At the HSE06 with r²SCAN's spin-orbit shift level, MoSi2N4/SnSb2Te4 bilayer shows a computed bandgap of SnSb2Te4 of 0.585 eV and a computed bandgap of MoSi2N4 of 2.40 eV.
At the HSE06 with r²SCAN's spin-orbit shift level, MoSi2N4 on phosphorene shows a computed bandgap of phosphorene of 1.55 eV and a computed bandgap of MoSi2N4 of 2.40 eV.
At the HSE06 with r²SCAN's spin-orbit shift level, Mo0.5W0.5Se2 on WTeSe shows a computed bandgap of WTeSe of 1.49 eV and a computed bandgap of Mo0.5W0.5Se2 of 1.76 eV.
According to HSE06 with r²SCAN's spin-orbit shift, SnS/Bi2Se3 bilayer (remark: unreliable, as it has next to no gap) has a computed bandgap of Bi2Se3 of 0.915 eV and a computed bandgap of SnS of 2.13 eV.
At the HSE06 with r²SCAN's spin-orbit shift level, BiOCl/WSe2 bilayer shows a computed bandgap of WSe2 of 1.72 eV and a computed bandgap of BiOCl of 3.51 eV.
According to HSE06 with r²SCAN's spin-orbit shift, BiITe on InSe has a computed bandgap of InSe of 2.39 eV and a computed bandgap of BiITe of 1.17 eV.
At the HSE06 with r²SCAN's spin-orbit shift level, HgI2 on HfS2 shows a computed bandgap of HfS2 of 2.01 eV and a computed bandgap of HgI2 of 2.56 eV.
According to HSE06 with r²SCAN's spin-orbit shift, Mo0.5W0.5Se2/SnS2 bilayer has a computed bandgap of SnS2 of 2.46 eV and a computed bandgap of Mo0.5W0.5Se2 of 1.76 eV.
At the HSE06 with r²SCAN's spin-orbit shift level, BiTeI/GaSe bilayer shows a computed bandgap of GaSe of 2.98 eV and a computed bandgap of BiTeI of 1.17 eV.
According to HSE06 with r²SCAN's spin-orbit shift, LaOCl/GeSe bilayer has a computed bandgap of GeSe of 1.82 eV and a computed bandgap of LaOCl of 5.90 eV.
According to HSE06 with r²SCAN's spin-orbit shift, Mo0.25W0.75Se2/SnSb2Te4 bilayer has a computed bandgap of SnSb2Te4 of 0.585 eV and a computed bandgap of Mo0.25W0.75Se2 of 1.74 eV.
According to HSE06 with r²SCAN's spin-orbit shift, Cu2WS4 on HfS2 has a computed bandgap of HfS2 of 2.01 eV and a computed bandgap of Cu2WS4 of 2.48 eV.